Computed values

[r2SCAN meta-GGA] a-GaZnO (Ga:Zn = 5:1), O atom (bonded to 3 Ga; 2.67 Å from the defect) at interstitial H (charge -1; as a hydroxyl; nearest metals Ga at 2.4 Å, Ga at 2.5 Å, Ga at 2.8 Å, Ga at 3.0 Å and Ga at 3.2 Å) (remark: not checked against measurements; a learned potential made the glass; metals trap two of the electrons; includes a lasting rearrangement of the glass; without the cell's charged background, about 0.2 eV higher per unit of positive charge; with the core hole its sign may differ): initial-state O 1s binding-energy shift (relative to its element's mean in the defect-free film) = -0.61 eV, initial-state O 1s binding-energy shift (relative to the same atom without the defect) = 0.00 eV
[r²SCAN on HSE06 geometries] monoclinic zirconium dioxide, Ca_{Zr}–Cl_{O} pair, charge 0, spin 1/2, on the O site with 3 Zr at a mean 2.09 Å, about C1 symmetry, nucleus: Cl with 3 O at 2.43 to 2.68 Å, 3 Zr at 2.48 to 2.87 Å and 1 Ca at 2.59 Å, part of the defect, 2.43 Å from the atom with the most spin (remark: this charge is never the stable one): quadrupole coupling eQVzz/h of ³⁵Cl = 13.9 MHz, net spin on the atom (in its Voronoi cell) = 0.144 electrons
[rev-vdW-DF2] Al(N(CH3)2)Br_ads → Al(N(CH3)2)_ads + Br_ads on Al-terminated D023-ZrAl3(110) (remark: this method puts whole depositions too far uphill): reaction energy (each species adsorbed separately) = 0.38 eV
[DD-PBE0] an interstitial N2 molecule in amorphous In-Zn oxide (In:Zn = 2:1) (remark: a learned potential made the glass; not checked against measurements; a lower hop is often missed; one hop doesn't show how mobile it is): standard deviation over sites beside voids of the lowest single-hop barrier (charge 0, N2 moves to another place) = 0.53 eV
[ωB97X-D3(BJ)] gas-phase reaction Hf(CH3O)3F + CH3OH → Hf(CH3O)4 + HF: reaction entropy at 298 K and 1 bar = -22.9 J/(mol K), zero-point contribution to the reaction enthalpy = -8.1 kJ/mol
[harmonic transition-state theory on optB88-vdW//rev-vdW-DF2] the reaction Rh(cyclo[C(CHCH3)CHCHCHCH])(cod)* → Rh(cod)* + cyclo[C(CHCH3)CHCHCHCH]* on Rh(111), cod: 1,5-cyclooctadiene (remark: the same calculation in rev-vdW-DF2 missed its lab check on barriers; an adsorbate's ring lies on the surface, and has nearly left its metal): log10 of the forward rate constant in s⁻¹ (200 °C) = 12.8, log10 of the forward rate constant in s⁻¹ (300 °C) = 12.9, log10 of the forward rate constant in s⁻¹ (400 °C) = 13.0
[RPBE on rescaled rev-vdW-DF2 geometries] C penetration into Mo(100), 1.3 × 10¹⁴ C atoms/cm², from the preferred adsorption site to the preferred site up to 2.15 Å below the surface (remark: the same calculation in rev-vdW-DF2 missed its lab check): overall barrier (without zero-point energy) = 3.88 eV
[rev-vdW-DF2] CHCCCC(a) → CHCCC(a) + C(a), RuAl(110), Al/Ru termination (remark: this method missed its lab check): activation barrier from the adsorbed reactant = 1.04 eV